Task: estimate the r²SCAN result for La8Co3Pt (P1).
Answer: net magnetic moment μ 0.0 μ_B/atom

Q: What does r²SCAN give for SrAgZnF6 (C2/c)?
A: The net magnetic moment μ is 0.0 μ_B/atom.

Q: What does r²SCAN give for EuMgCdP2 (P3m1)?
A: The net magnetic moment μ is 1.4 μ_B/atom.

Task: estimate the r²SCAN result for SrBi2IrO6 (P21/c).
Answer: net magnetic moment μ 0.0 μ_B/atom

Q: What does r²SCAN+U give for Li3MnTeO6 (C2)?
A: The net magnetic moment μ is 0.0 μ_B/atom.

Q: What does r²SCAN give for Co3Ni6Pt (P2_1/m)?
A: The net magnetic moment μ is 1.1 μ_B/atom.

Task: estimate the r²SCAN result for Mg2ZrCo (P4mm).
Answer: net magnetic moment μ 0.0 μ_B/atom

Q: What does r²SCAN+rVV10 give for KAgZnCl5 (C2/c)?
A: The net magnetic moment μ is 0.0 μ_B/atom.

Task: estimate the r²SCAN result for Eu3Pd2P4 (C2/m).
Answer: net magnetic moment μ 2.2 μ_B/atom

Task: estimate the r²SCAN result for Na2Ca2F7 (P-4m2).
Answer: net magnetic moment μ 0.1 μ_B/atom

Task: estimate the r²SCAN result for La3MnInS7 (P6_3).
Answer: net magnetic moment μ 0.0 μ_B/atom

Task: estimate the r²SCAN result for HfCuAg (P4/nmm).
Answer: net magnetic moment μ 0.1 μ_B/atom